Simulation summary

Si(100)-p(2×2) (clean, buckled dimers), surface Si atom (bonded to 3 Si, and to S of the adsorbate; 0.2 Å below the adsorbate-free surface's top heavy atom) beside reacted MeSH (split into CH3S (on Si) and H (on Si)), surface coverage 0.85 nm⁻²
functional: HSE06 ΔSCF on r2SCAN+rVV10 geometries
remark: its lab check passed, but had no case like this; other products may be lower
EB(Si 2p3/2) (adsorbate-free surface E_vac = 0, calibrated to one experimental line): 104.94 eV
XPS chemical shift of Si 2p3/2 from the substrate component: 0.65 eV

dried amorphous SiO2 substrate with exposed, strained silicon sites and 1.4 × 10¹⁴ free OH groups per cm², surface Si atom (bonded to 3 O, and to F of the adsorbate; 1.5 Å below the adsorbate-free surface's top heavy atom) beside reacted SiF4 (split into F3Si (on O) and F (on Si)), surface coverage 0.69 nm⁻²
functional: PBEsol ΔSCF on r2SCAN+rVV10 geometries
remark: its lab check passed, but had no case like this; one small patch, and a learned potential made the glass; the surface is metastable, as it has a lower form; other products may be lower
EB(Si 2p3/2) (adsorbate-free surface E_vac = 0, calibrated to one experimental line): 109.12 eV
XPS chemical shift of Si 2p3/2 from the substrate component: 0.55 eV

clean (010) face of orthorhombic NiSi (Pnma, shortest axis b), surface Si atom (bonded to 4 Ni and Si, and to N of the adsorbate; level with the adsorbate-free surface's top heavy atom) beside intact adsorbed pyridine, surface coverage 0.89 nm⁻²
functional: PBEsol ΔSCF on r2SCAN+rVV10 geometries
remark: its lab check passed, but had no case like this; the thin slab distorts; the surface is metastable, as it has a lower form
BE(Si 2p3/2) relative to the Fermi edge with single-line experimental calibration: 99.92 eV
XPS chemical shift of Si 2p3/2 from the substrate component: 0.16 eV

bare β-Si3N4 (0001) surface, Si atom (in C3H9Si; bonded to 3 C, and to N of the surface) of the adsorbed product of the step SiMe3(NMe2) → SiMe3* + NMe2*, surface coverage 0.67 nm⁻²
functional: HSE06 ΔSCF on r2SCAN+rVV10 geometries
remark: its lab check passed, but had no case like this; the surface is metastable, as it has a lower form; the product may have lower forms
EB(Si 2p3/2) (adsorbate-free surface E_vac = 0, calibrated to one experimental line): 106.67 eV
XPS chemical shift of Si 2p3/2 from the substrate component: -0.14 eV

clean (001)-oriented C54 TiSi2 surface, Si atom (bonded to 3 H, and to Ti of the surface) of intact adsorbed SiH4, surface coverage 0.64 nm⁻²
functional: PBEsol ΔSCF on r2SCAN+rVV10 geometries
remark: its lab check passed, but had no case like this; the thin slab distorts; the surface is metastable, as it has a lower form
BE(Si 2p3/2) relative to the Fermi edge with single-line experimental calibration: 99.96 eV
XPS chemical shift of Si 2p3/2 from the substrate component: 0.80 eV